## MgIn₄Al₂SiP₈ (P2), (10-1) slab
r²SCAN+rVV10 results
remark: may be polar
surface formation energy: 0.97 J/m^2

## LiRhAl2 (Cmme), (001) surface
r2SCAN meta-GGA results
surface formation energy: 1.18 J/m^2

## RuOsTe₄ (P2₁2₁2₁), (010) slab
r²SCAN+rVV10 results
surface formation energy: 1.12 J/m^2

## LaO (Cm)
r²SCAN+rVV10 results
remark: the magnetic order is undecided
maximum on-site magnetic moment: 0.09 μ_B
magnetisation μ_0M: 0.01 T
Fermi-level spin polarization magnitude: 1 %

## Ag₂Al₂TeS₃ (C2)
G0W0 from r²SCAN (with r²SCAN's spin-orbit coupling added) results
calculated lowest direct G₀W₀ quasiparticle gap including SOC: 2.92 eV
calculated ΔE_g (direct minus fundamental, SOC-corrected G0W0): 0.05 eV

## Pt₂Nb₁₁N₁₀ (P3m1)
r2SCAN meta-GGA results
maximum on-site magnetic moment: 0.11 μ_B
magnetisation μ_0M: 0.02 T
Fermi-level spin polarization magnitude: 2 %

## Ca₂RuO₄ (Pbca)
r2SCAN meta-GGA results
formation energy from the elements: -2.38 eV per atom

## Bi₆CuZr₆S₁₉Cl₅ (P2₁/m)
HSE06 hybrid DFT results
calculated band-gap energy: 1.56 eV

## GaWO₄F (C2/c)
HSE06 hybrid DFT results
calculated E_g^dir: 5.65 eV
calculated band gap in the presence of spin-orbit coupling: 5.39 eV

## Cs₂BeI₄ (C2/m)
r²SCAN+rVV10 results
formation energy from the elements: -1.32 eV per atom

## ScPt5Ga2 (Pbam)
r2SCAN meta-GGA results
shear modulus G: 61 GPa
modulus of elasticity in tension: 164 GPa

## ilmenite-type ZnMnO₃, element: O, face: (1 1 0)
r²SCAN+U results
formation energy of a surface O vacancy: 1.05 eV

## Al5P3Te3 (Cc)
r2SCAN meta-GGA results
formation energy from the elements: -0.61 eV per atom

## Au2Zr5N4 (P-3m1)
r2SCAN meta-GGA results
density: 9.58 g cm⁻³
energy relative to the most stable decomposition products: 98 meV per atom
atomisation energy per atom: 6.45 eV per atom
electronic DOS g(E_F): 0.44 per eV per atom

## In₅O₅(OH)Cl₄ (P2₁/m)
optB86b-vdW results
cell volume per atom: 17.8 Å^3/atom

## Co₂O₃ (Fddd)
r2SCAN meta-GGA results
cell volume per atom: 9.2 Å^3/atom

## K₂CaSiO₄ (Pca2₁)
r2SCAN meta-GGA results
density: 2.69 g cm⁻³
energy relative to the most stable decomposition products: 27 meV per atom
atomisation energy per atom: 5.17 eV per atom

## Ba8Zn9Al2Si35 (R3), (0001) surface
r2SCAN meta-GGA results
surface formation energy: 0.78 J/m^2

## CoNi3H4 (Pm-3m)
r2SCAN meta-GGA results
bulk modulus B: 186 GPa

## TlBiS₂ (R-3m)
r²SCAN+rVV10 results
density: 7.41 g cm⁻³
energy relative to the most stable decomposition products: -21 meV per atom
atomisation energy per atom: 3.26 eV per atom

## La2ZnGeO2 (P63/mmc)
HSE06 hybrid DFT results
calculated band-gap energy: 0.68 eV

## Ca₃SbN (Cmcm), (110) slab
r2SCAN meta-GGA results
surface formation energy: 0.61 J/m^2

## Ni₁₀Co₅O₁₆ (R-3m)
r²SCAN+U results
formation energy from the elements: -1.21 eV per atom

## Ba₂₄HgHf₅O₃₆ (P-3)
r²SCAN0 results
density: 6.90 g cm⁻³
energy relative to the most stable decomposition products: 77 meV per atom